Compound  Symmetry  Case  Method  Shortest Ga–Sb bond length at peak stress among bonds present in the unstrained crystal [Å]  d_max(Ga–Sb) at peak stress over pairs that are neighbors at zero strain [Å]
cubic GaSb  F-43m  in tension along [100], other stresses relaxed  r²SCAN  2.84  2.84